First-principles data

rock-salt ClCs; r2SCAN+rVV10; change of the mean refractive index with pressure: 26.19 10⁻³ per GPa; largest acousto-optic figure of merit for longitudinal sound: 22.22 10⁻¹⁵ s³/kg; largest Brillouin figure n⁷p²/ρv: 222.3 10⁻⁹ m² s/kg
BaI<sub>6</sub>Tl<sub>4</sub> (space group P4/mmm, tetragonal); r2SCAN+rVV10; change of the mean refractive index with pressure: 50.51 10⁻³ per GPa; largest stress-optic coefficient: 72.3 per TPa; largest acousto-optic figure of merit for longitudinal sound: 131.56 10⁻¹⁵ s³/kg; largest Brillouin figure n⁷p²/ρv: 947.2 10⁻⁹ m² s/kg
CaHIO (space group P6<sub>3</sub>mc, hexagonal); r2SCAN+rVV10; change of the mean refractive index with pressure: 12.84 10⁻³ per GPa; largest stress-optic coefficient: 2.38 per TPa; largest acousto-optic figure of merit for longitudinal sound: 5.20 10⁻¹⁵ s³/kg; largest Brillouin figure n⁷p²/ρv: 196.5 10⁻⁹ m² s/kg
BaBr2F (space group C2/c); r2SCAN+rVV10; change of the mean refractive index with pressure: 28.84 10⁻³ per GPa; largest stress-optic coefficient: 36.68 per TPa; largest acousto-optic figure of merit for longitudinal sound: 70.51 10⁻¹⁵ s³/kg; largest Brillouin figure n⁷p²/ρv: 1218 10⁻⁹ m² s/kg
rock-salt AgCl; r2SCAN+rVV10; change of the mean refractive index with pressure: 12.97 10⁻³ per GPa; largest stress-optic coefficient: 81.41 per TPa; largest acousto-optic figure of merit for longitudinal sound: 35.5 10⁻¹⁵ s³/kg
I<sub>8</sub>Li<sub>3</sub>NaZn<sub>2</sub> (space group P-4, tetragonal); r2SCAN+rVV10; change of the mean refractive index with pressure: 66.03 10⁻³ per GPa; largest stress-optic coefficient: 45.9 per TPa; largest acousto-optic figure of merit for longitudinal sound: 95.52 10⁻¹⁵ s³/kg; largest Brillouin figure n⁷p²/ρv: 570.8 10⁻⁹ m² s/kg
TlAgTeO3 (space group Iba2); r2SCAN+rVV10; change of the mean refractive index with pressure: 51.33 10⁻³ per GPa; largest stress-optic coefficient: 38.8 per TPa; largest acousto-optic figure of merit for longitudinal sound: 184.41 10⁻¹⁵ s³/kg; largest Brillouin figure n⁷p²/ρv: 1803.7 10⁻⁹ m² s/kg
Cs2TeSe2 (space group Cmc21); r2SCAN+rVV10; change of the mean refractive index with pressure: 161.68 10⁻³ per GPa; largest stress-optic coefficient: 177.6 per TPa; largest acousto-optic figure of merit for longitudinal sound: 955.25 10⁻¹⁵ s³/kg; largest Brillouin figure n⁷p²/ρv: 14440 10⁻⁹ m² s/kg
alpha-O<sub>2</sub>Se; r2SCAN+rVV10; change of the mean refractive index with pressure: 32.06 10⁻³ per GPa; largest stress-optic coefficient: 24.17 per TPa; largest acousto-optic figure of merit for longitudinal sound: 35.4 10⁻¹⁵ s³/kg; largest Brillouin figure n⁷p²/ρv: 605.3 10⁻⁹ m² s/kg
delafossite AgScO2 (space group R-3m); r2SCAN+rVV10; change of the mean refractive index with pressure: 3.73 10⁻³ per GPa; largest stress-optic coefficient: 11.04 per TPa; largest acousto-optic figure of merit for longitudinal sound: 2.62 10⁻¹⁵ s³/kg; largest Brillouin figure n⁷p²/ρv: 191 10⁻⁹ m² s/kg
HgK<sub>2</sub>Se<sub>4</sub>Sn (space group I-42m, tetragonal); r2SCAN+rVV10; change of the mean refractive index with pressure: 44.42 10⁻³ per GPa; largest stress-optic coefficient: 36.94 per TPa; largest acousto-optic figure of merit for longitudinal sound: 73.16 10⁻¹⁵ s³/kg; largest Brillouin figure n⁷p²/ρv: 1241 10⁻⁹ m² s/kg
CuRbS (space group Cmcm, orthorhombic); r2SCAN+rVV10; change of the mean refractive index with pressure: 38.70 10⁻³ per GPa; largest stress-optic coefficient: 41.5 per TPa; largest acousto-optic figure of merit for longitudinal sound: 61.94 10⁻¹⁵ s³/kg; largest Brillouin figure n⁷p²/ρv: 740.9 10⁻⁹ m² s/kg